Computed values

Formula, Case, Functional, Remark, Arrhenius activation energy of molecular desorption at 250 °C [eV], log10 of the rate coefficient for molecular desorption in s⁻¹ at 150 °C, log10 of the rate coefficient for molecular desorption in s⁻¹ at 250 °C, log10 of the rate coefficient for molecular desorption in s⁻¹ at 350 °C, log10 of the rate coefficient for molecular desorption in s⁻¹ at 450 °C
"amorphous SiO2 with a methylated surface, used as a model of SiOCH, having 2.8 Si-CH3 and 1.4 OH per square nanometer", "1-hexyne adsorbed, 1.45 nm² supercell", transition-state theory on rev-vdW-DF2//r²SCAN+rVV10, not checked against measurements; one patch of a glass that a learned potential made; the slab may have a lower form, 0.62, 9.7, 11.2, 12.1, 12.8